formula  case  theory  remark  co-adsorption energy of the two reactant molecules (negative if bound) [eV]
single-silanol-terminated (101) surface of α-cristobalite SiO2 with a hydroxyl density of 4.9 nm⁻²  etch step (*O)2(*S)SiF + HF(g) + NH3(g) → (*O)2SiF2 + *SH + NH3(g) (HF breaking the Si-S back bond, with NH3 as the proton's relay; S in place of one of the site's O neighbours), cell area 1.63 nm²  RPBE//r²SCAN+rVV10  not checked against measurements; a proton is already shared or passed in the adsorbed state  -0.92